harmonic transition-state theory on optB88-vdW//rev-vdW-DF2 gives the reaction SiH3CH3* → CH3* + SiH3* on Si-terminated NiSi2(111) precovered with 15.6 Ni per nm² (1.15 nm² cell) (remark: the same calculation in rev-vdW-DF2 missed its lab check on clean surfaces' barriers) a log₁₀ of the forward rate constant k_f (s⁻¹) at 200 °C of 3.7, a log₁₀ of the forward rate constant k_f (s⁻¹) at 300 °C of 5.2, a log₁₀ of the forward rate constant k_f (s⁻¹) at 400 °C of 6.3, a log10 of the backward rate constant in site⁻¹ s⁻¹ at 300 °C and unit coverages of 8.1 and a reactive sticking coefficient at 300 °C (log10) of 0.0.
DD-r2SCAN gives the Ta–Sc complex (Ta_Zr–Sc_Zr) in baddeleyite (zirconia) (global-minimum configuration found for each charge state) (remark: the supercell may bias an open shell's anisotropy; not checked against measurements) a lowest eigenvalue of the elastic dipole tensor in charge state -1, with the Fermi level at the VBM (positive for lattice expansion) of -6.8 eV, an elastic dipole P_mid (intermediate eigenvalue, positive for outward expansion of the crystal), charge -1, E_F = VBM of -4.3 eV and a maximum eigenvalue of the elastic dipole tensor P_ij for q = -1 and E_F = E_VBM (positive = expansive) of 0.7 eV.
DFT-r2SCAN predicts that GaAs (F-43m) with Y on 6.25% of the Ga sites (1.4×10²¹ cm⁻³) (periodic array of neutral dopants, at the undoped r2SCAN lattice, no spin-orbit coupling) (remark: not checked against measurements) has an average energy of the next-to-lowest Y d-derived level within the conduction band, referenced to the valence-band maximum of 4.29 eV, a minimum energy of the second-lowest Y d band within the conduction band, measured from the valence-band edge of 3.89 eV, a top of the next-to-lowest Y d band inside the conduction band, referenced to the VBM of 4.72 eV, an occupancy of the second-lowest-energy Y d-like state in the CB of 0.0 % and a fraction of the second-lowest Y d conduction-band state localized on Y of 33 %.
LAK + Landauer transport predicts that W substituting for Ru at the Σ5 (210)[001] symmetric tilt grain boundary in CsCl-type RuAl (0.84 solute atoms per nm²) (remark: the same calculation in r2SCAN missed its lab check on pure metals' clean boundaries; may not be converged) has a segregation-induced change in GB specific resistance of 0.25 fΩ m², a specific resistance (resistance × area) of 2.20 fΩ m², a mean reflection coefficient for electrons of 74.5 % and a G/A (Landauer) of 0.3384 ×10¹⁵ S/m².
RPBE//rev-vdW-DF2 predicts that CH3CH2I* → C2H5* + I* on Ir(111) precovered with 1.9 hfac nm⁻² (1.61 nm² cell, hfac: hexafluoroacetylacetonate) (remark: any barrier to entering the layer is left out; further bonds break past the saddle) has a TS energy vs. gas-phase reactant of 0.74 eV.
rev-vdW-DF2 gives CH3OH(ads) on PF3-precovered Mo(110) with a PF3 areal density of 3.6 × 10^14 cm⁻² (1.12 nm² surface supercell) a shortest O-Mo distance (adsorbate O, surface Mo) of 2.17 Å, a C-H bond length of the adsorbed species of 1.10 Å, a C-O bond length of the adsorbed species of 1.45 Å and an O-H bond length of the adsorbed species of 0.98 Å.
r2SCAN ΔSCF on r2SCAN+rVV10 geometries predicts that a Cl atom (no bond to the surface; accepting 3 H bonds from O; one of 2 alike) of reacted SiH2Cl2 (split into SiH2 (on O) and 2 × Cl (with no bond to the surface)) on hydroxylated MgO(111) surface with 13.1 bridging OH groups per nm² (surface coverage 1.09 nm⁻²) (remark: its lab check passed, but had no case like this; other products may be lower) has a binding energy E_b of the chlorine 2p3/2 level with respect to the vacuum level of the surface without adsorbates (calibrated to one measured line) of 200.14 eV.
HISS gives oxygen vacancy with incorporated nitrogen near the interface between amorphous SiO2 and the amorphous InGaZnO4 beneath it (d_int = 3.1 Å (in a-InGaZnO4, from interface #2)) (remark: one site in one model; shallow levels aren't counted; the passivant doesn't stay bonded at the defect; includes a wider rearrangement of the stack; a more oxidized form may be more stable; its depth differs with its charge) a preferred charge state for a Fermi level at the valence band top of amorphous InGaZnO4 of 5 e and a stable charge q with the Fermi energy at the amorphous InGaZnO4 conduction-band edge of -1 e.
DFT-r2SCAN gives an In atom (bonded to 6 O; 3.73 Å from the defect) at an O vacancy with one H 2.2 Å away (charge -1; as H on metal; the missing O was bonded to 2 In and 1 Zn; the metals nearest to the vacant site are In at 1.6 Å, In at 1.8 Å, Zn at 2.3 Å, In at 3.2 Å and In at 3.3 Å) in amorphous ternary oxide containing indium and zinc in a mole ratio of 1 to 1 (remark: not checked against measurements; a learned potential made the glass; the structure isn't a minimum in HSE06; it may ionize in a larger cell; metals trap two of the electrons, and in HSE06 such forms are almost never as stable as charge +1; without the cell's charged background, about 0.2 eV higher per unit of positive charge; with the core hole its sign may differ) an initial-state In 1s core-level binding energy shift relative to the In average in the defect-free film of -0.01 eV and an initial-state In 1s core-level shift (CLS) from the same atom's binding energy in the pristine structure of 0.28 eV.
DFT-r2SCAN predicts that a Ga atom (bonded to 5 O; to 4 O without the defect; 3.47 Å from the defect) at an O vacancy holding two H (charge 0; as two H on metals; the missing O was bonded to 4 Zn; nearest metals Zn at 1.9 Å, Zn at 1.9 Å, Zn at 1.9 Å, Zn at 2.2 Å and Ga at 3.5 Å) in amorphous multicomponent oxide with In, Ga and Zn cations in a mole ratio of 5:1:6 (remark: such values missed their lab check; a learned potential made the glass) has a ⁷¹Ga quadrupolar coupling constant C_Q of -12.8 MHz and an asymmetry parameter of the nuclear quadrupole interaction of 0.83.
DFT-PBEsol predicts that Cl_i at the ⟨100⟩ edge dislocation in tungsten (space group Im-3m) (Burgers vector b = ⟨100⟩, ξ = ⟨011⟩, glide on (011), linear defect density of 1 per 8.9 Å) (remark: the same calculation in r2SCAN missed its lab check) has an E_b to the dislocation, positive if attractive of 7.83 eV.
DFT-HSE06 gives V_O with 2 added H near the a-Al2O3/a-SiO2 interface (d_int = 5.2 Å (in a-Al2O3, from interface #1)) (remark: one site in one model; the passivant doesn't stay bonded at the defect; includes a wider rearrangement of the stack; an unsure charge correction; this method missed its lab check) a (+4/+2) charge transition level above the a-Al2O3 VBM of 2.36 eV.
DFT-r2SCAN predicts that a Ga atom (bonded to 5 O; 3.54 Å from the defect) at an O vacancy (charge 0; the missing O was bonded to 3 Ga; nearest metals Ga at 1.5 Å, Ga at 1.6 Å, Ga at 2.4 Å, In at 3.4 Å and Ga at 3.4 Å) in amorphous In-Ga oxide (In:Ga = 1:1) (remark: such values missed their lab check; a learned potential made the glass) has a ⁷¹Ga quadrupolar coupling constant C_Q of -27.8 MHz and an asymmetry parameter of the nuclear quadrupole interaction of 0.51.
harmonic transition-state theory on RPBE//rev-vdW-DF2 predicts that CH3OH* → CH2OH* + H* on Ru(0001) precovered with 9.8 CO/nm² (1.02 nm² surface supercell) (remark: any barrier to entering the layer is left out) has a log10 of the reactive uptake coefficient at 300 °C, excluding site blocking by the layer of -16.9.
r2SCAN with a full core hole gives an O atom (neighbours Ga at 1.85 Å (which has 5 O), Ga at 1.87 Å (4 O), In at 2.19 Å (5 O)) in InGaZnO4 (amorphous, low density, 5.53 g/cm³) (no defects, quench #5, broadening = 1 eV, energy calibrated to expt. ZnO peak) (remark: such values missed their lab check; a learned potential made the glass) a rising-edge energy at 0.25 Mb in the O K-edge absorption spectrum of 531.97 eV, an O K-edge XAS centroid (528–548 eV) of 538.93 eV, a X-ray absorption peak energy E_p (O K edge, 1st of 4 peaks) of 534.1 eV, an O K-edge absorption peak energy (2nd of 4 peaks) of 537.3 eV, a photon energy at the 3rd of 4 O K-edge absorption maxima of 541.7 eV and a X-ray absorption peak energy E_p (O K edge, 4th of 4 peaks) of 544.8 eV.
ωB97M-V//ωB97X-D3(BJ) predicts that the gas-phase reaction SiCl(CH3)3 + Si(OH)(OSiH3)3 → Si(OH)(CH3)3 + SiCl(OSiH3)3 (second reactant: a molecular model of a lone silanol; surface modeled: silica) (remark: not checked against measurements) has a ΔG_rxn (100 °C, 1 bar) of 21.8 kJ mol⁻¹, a ΔG_rxn (200 °C, 1 bar) of 21.7 kJ mol⁻¹, a ΔG_rxn (300 °C, 1 bar) of 21.6 kJ mol⁻¹ and a ΔG_rxn (400 °C, 1 bar) of 21.5 kJ mol⁻¹.